Calculations on PbFCl (P6_3/mmc) (+1% axial strain along [0001] at fixed cross-section) with DFT (PBEsol) yield a hole mass (harmonic mean over directions) of 0.819 m_e, an energy relative to the unstrained cell of 0.061 meV/atom and a uniaxial stress, positive in tension of 0.454 GPa.

With DFT (PBEsol), we obtain for Pb2ZrSnO6 (P4/mmm) (remark: doubtful) a hole mass (harmonic mean over directions) of 1.605 m_e.